Computed values

crystal, space group, functional, result
Mo1 Ta7, "P4/mmm, #123", PBEsol, DOS within ~0.4 eV of EF 1.185 states/eV per atom
Al1 Ru2 Si1, "P4/mmm, #123", LDA, DOS within ~0.2 eV of EF 0.446 states/eV per atom; average vF 5.492 10⁵ m/s